Simulation summary

r2SCAN+U gives monoclinic CaVF5 (P21/c, No. 14) a nearest neighbours (V–F) of 1.87 Å and a nearest neighbours (Ca–F) of 2.22 Å.

DFT-r2SCAN gives tetragonal BaRuIrSi2 (I-4m2, No. 119) a mean Bader basin volume (Ba) of 25.2 Å³, a mean Bader basin volume (Ru) of 20.2 Å³, a mean Bader basin volume (Ir) of 24.3 Å³ and a mean Bader basin volume (Si) of 16.1 Å³.